DFT results

Cs$_2$GeF$_2$Cl$_4$ (space group I4/mmm, tetragonal), ε$_{biax}$ = +3% in the (001) plane by r²SCAN → ε$_s$ 6
Na$_4$AuBr$_3$ (space group Cmmm, orthorhombic) by PBEsol → ε$_s$ 7
Na$_2$ZnO$_2$ (space group I4/mmm, tetragonal) by PBEsol → ε$_s$ 7
HfTiSnO$_6$ (space group P312, trigonal) by PBEsol → ε$_s$ 34
SrZnC$_2$O$_6$ (space group R$\bar{3}$, rhombohedral), ε$_{biax}$ = +1.5% in the (10$\bar{1}$0) plane by r²SCAN → ε$_s$ 11
RbZnAs (space group P6$_3$/mmc, hexagonal), lattice fixed to that of KZnAs by PBEsol (remark: doubtful) → ε$_s$ 15
ordered Mg$_{0.25}$Cd$_{0.25}$Zn$_{0.5}$S (space group P3m1, trigonal) by PBEsol → ε$_s$ 9
SrAlInSnO$_6$ (space group R3, rhombohedral) by r²SCAN → ε$_s$ 9